Calculated properties

LAK predicts that Hf4Ti2PdSb (Pm) (remark: doubtful: it includes the strain energy of another functional's geometry) has a formation energy of -0.2 eV per atom.

SevenNet-0 (machine-learned potential) predicts that RbK2V3Cl18 (Imm2, No. 44) has a formation energy of -1.4 eV per atom.

r²SCAN gives CoPt3Al4 (R3, No. 146) a formation energy of -0.9 eV per atom.

N12 predicts that Hf4Fe4Ir2Rh2AlIn3 (Fmm2, No. 42) has a formation energy of -0.6 eV per atom.

DFT-LDA predicts that ZrTiGe2O8 (I-4) (remark: doubtful: it includes the strain energy of another functional's geometry) has a formation energy of -2.8 eV per atom.

r²SCAN predicts that Sc3Hf2ZrRu3Ir3 (Imm2, No. 44) has a formation energy of -1.0 eV per atom.

r²SCAN-L gives CaRuGa2 (Pnma, No. 62) (remark: doubtful: it includes the strain energy of another functional's geometry) a formation energy of -0.5 eV per atom.

GGA-PBEsol predicts that ZnCdGe2As4 (P1, No. 1) has a formation energy of -0.1 eV per atom.

HSE gives WMo2Ge4Si2 (Fmm2, No. 42) (remark: doubtful: it includes the strain energy of another functional's geometry) a formation energy of -0.2 eV per atom.

r²SCAN-L predicts that V2MoSi2 (P4/mbm, No. 127) (remark: doubtful: it includes the strain energy of another functional's geometry) has a formation energy of -0.4 eV per atom.

r²SCAN+SOC gives Nb4VGa3 (I4/mcm, No. 140) (remark: doubtful: it includes the strain energy of another functional's geometry) a formation energy of -0.4 eV per atom.

r²SCAN gives ScZrGe (P4/nmm, No. 129) a formation energy of -0.8 eV per atom.

HSE gives Sr4Ag4TeS3Br4 (I4mm, No. 107) a formation energy of -1.3 eV per atom.

PET-MAD-S 1.6 (machine-learned potential) predicts that Ag2TeI4 (I4/m) has a formation energy of -0.3 eV per atom.

HSE gives Rh4As4TeSe3 (R3) a formation energy of -0.8 eV per atom.

AM05 predicts that NbSiSb (P4/nmm, No. 129) (remark: doubtful: it includes the strain energy of another functional's geometry) has a formation energy of -0.5 eV per atom.

GGA-PBEsol gives NdRu2CP (Cmcm, No. 63) a formation energy of -0.7 eV per atom.

HSE gives hexagonal La2O3 a formation energy of -3.6 eV per atom. Experimentally, it has a formation enthalpy of -1793.7 kJ/mol (A-type hexagonal).

GGA-PBEsol predicts that ZrIn2Al (I4/mmm, No. 139) has a formation energy of -0.3 eV per atom.

r²SCAN predicts that CaMgLa4S6 (P2/m, No. 10) has a formation energy of -2.3 eV per atom.

r²SCAN-L gives TiPt3Se8 (P2/m) (remark: doubtful: it includes the strain energy of another functional's geometry) a formation energy of -0.6 eV per atom.

r²SCAN gives CsBr (P63/mmc, No. 194) a formation energy of -2.1 eV per atom. Measurements on CsBr (CsCl type, Pm-3m) find a formation enthalpy of -94.3 kcal/mol (298 K).

PET-OMat-S (machine-learned potential) gives a 2D sheet of Mo2SeTe3 (C2/m, No. 12) (1 layer) (remark: doubtful: it includes the strain energy of another functional's geometry) a formation energy of -0.4 eV per atom.

HSE gives ullmannite-type IrSbSe a formation energy of -0.7 eV per atom.